r²SCAN on r²SCAN+rVV10 geometries run on bare NiSi(010), in the setting Pnma, whose b is the shortest axis, surface Ni atom (bonded to H and 5 Si, and to Si of the adsorbate; 0.2 Å above the adsorbate-free surface's top heavy atom) beside reacted SiH4 (split into SiH3 (on Ni and Si) and H (on Si)), coverage 0.89 per nm² (remark: the thin slab distorts; the surface is metastable, as it has a lower form; other products may be lower) finished: atoms-in-molecules (AIM) charge on Ni in the ground state = -0.20 e, Bader charge of Ni with the core hole (hole charge included) = 0.12 e
r²SCAN on r²SCAN+rVV10 geometries run on clean NiAl(110), surface Ni atom (bonded to 6 Al and 3 Ni, and to N of the adsorbate; 0.1 Å below the adsorbate-free surface's top heavy atom; one of 2 alike) beside adsorbed atomic N, adsorption density 1.08 nm⁻² (remark: a bond of the surface opens) finished: atoms-in-molecules (AIM) charge on Ni in the ground state = -1.06 e, Bader charge of Ni with the core hole (hole charge included) = -0.50 e